Computed values

With r²SCAN, we obtain for the (110) surface of Y5Ru4Ga (P4/mmm) (9.6 Å film) (remark: doubtful) a DOS near E$_{F}$ (about ±0.2 eV) of 0.762 states/eV per atom.